| Formula | Space group | experiment | Functional | Result |
|---|---|---|---|---|
| Mg8Cu2AgIn3 | P4/mmm | - | r²SCAN | theoretical density 4.62 g/cm3; cohesive energy 2.35 eV per atom; density of states at the Fermi energy 0.339 per eV per atom |
| LaOs3IrSb12 | R-3 | - | r²SCAN | theoretical density 9.57 g/cm3; energy relative to the most stable decomposition products -18 meV/atom; cohesive energy 4.23 eV per atom |
| Ni3ZnGa2 | P6/mmm | - | r²SCAN | theoretical density 7.61 g/cm3; energy relative to the most stable decomposition products 63 meV/atom; cohesive energy 3.80 eV per atom; density of states at the Fermi energy 0.37 per eV per atom |
| La2NiO4 | Immm, #71 | La2NiO4 (Fmmm): density = 7.02 g/cm³ (powder, 298 K, from literature cell parameters, X-ray density) | r2SCAN+U | theoretical density 6.55 g/cm3; energy relative to the most stable decomposition products 88 meV/atom |
| ScNb3N4 | Pm-3m, #221 | - | r²SCAN | theoretical density 7.32 g/cm3; energy relative to the most stable decomposition products 200 meV/atom; cohesive energy 6.72 eV per atom; density of states at the Fermi energy 0.43 per eV per atom |
| Tl3Sc3Te2Se4 | C2/m | - | r²SCAN | theoretical density 6.49 g/cm3; energy relative to the most stable decomposition products 13 meV/atom; cohesive energy 4.07 eV per atom |
| AsP | Fm-3m, #225 | - | r²SCAN | theoretical density 5.07 g/cm3; energy relative to the most stable decomposition products 215 meV/atom; density of states at the Fermi energy 0.32 per eV per atom |
| CdSiSe2S | C2221, #20 | - | r²SCAN | theoretical density 4.12 g/cm3; energy relative to the most stable decomposition products 28 meV/atom; cohesive energy 3.41 eV per atom |